DFT results

According to rigid-ion Morse (force field), Mg4GeSiO8 [P3m1] (-1.5% biaxial strain in the (0001) plane) has an E(ε) − E(0) of 3.273 meV per atom and an average in-plane stress (tensile positive) of -3.271 GPa.

At the PET-OMAD-S (machine-learned potential) level, CoNiGeSi [P21] (+3.6% uniaxial strain along [010], other dimensions held) shows an E(ε) − E(0) of 10.81 meV per atom and a uniaxial stress (tension positive) of 7.803 GPa.

At the PBE level, tetragonal SrZrO3 (-3% uniaxial strain along [110]) shows an E(ε) − E(0) of 9.712 meV per atom and a uniaxial stress (tension positive) of -7.465 GPa.

At the PET-OMat-S+D3(BJ) (machine-learned potential) level, a two-dimensional (2D) nanosheet of Ga4N3Cl3 (-1% uniaxial strain along a shortest lattice vector) shows an E(ε) − E(0) of 1.031 meV per atom and a uniaxial stress (tension positive) of -1.273 N/m.

According to LDA, ZnSiN2 [R3m] (+2.4% biaxial strain in the (0001) plane) has an E(ε) − E(0) of 15.26 meV per atom and an average in-plane stress (tensile positive) of 9.600 GPa.

According to GFN1-xTB (tight binding), Co3Ni2Si10 [R-3m] (-4.5% biaxial strain in the (11-20) plane) has an E(ε) − E(0) of 40.45 meV per atom and an average in-plane stress (tensile positive) of -11.09 GPa.

According to CHGNet 0.3.0 (machine-learned potential), LiLa2FeO6 [R-3] (-2.4% biaxial strain in the (0001) plane) has an E(ε) − E(0) of 7.631 meV per atom and an average in-plane stress (tensile positive) of -4.519 GPa.

According to PET-MAD-S 1.6 (machine-learned potential), TaNbVN3 [P-6] (-1.5% biaxial strain in the (0001) plane) has an E(ε) − E(0) of 9.299 meV per atom and an average in-plane stress (tensile positive) of -9.479 GPa.

At the LDA level, AgInCl4 [C2/m] (-0.75% biaxial strain in the (100) plane) shows an E(ε) − E(0) of 0.558 meV per atom and an average in-plane stress (tensile positive) of -0.507 GPa.

According to PET-OMat-S (machine-learned potential), Al3AsSb2 [Imm2] (+0.8% biaxial strain in the (001) plane) has an E(ε) − E(0) of 0.975 meV per atom and an average in-plane stress (tensile positive) of 0.674 GPa.

At the MACE-MPA-0 (machine-learned potential) level, Au3In5Sn3Sb [Amm2] (+0.75% biaxial strain in the (001) plane) shows an E(ε) − E(0) of 0.494 meV per atom and an average in-plane stress (tensile positive) of 0.385 GPa.

According to PET-OMat-S (machine-learned potential), Li2MnFeO4 [I-4m2] (+1% uniaxial strain along [110]) has an E(ε) − E(0) of 0.648 meV per atom and a uniaxial stress (tension positive) of 2.230 GPa.